According to r²SCAN, diamond (space group Fd-3m) doped with 1.56 at.% substitutional antimony on carbon sites (2.8×10²¹ atoms/cm³) (periodic dopant array, charge state q = 0, cell fixed to the undoped r2SCAN lattice, local symmetry -43m) (remark: not checked against measurements) has a mean bond distance between the antimony atom and its first neighbours of 1.872 Å, a Sb displacement from the substitutional site of 0.00 Å and a ⟨d<sub>NN</sub>⟩ of the replaced atom in the pure host of 1.541 Å.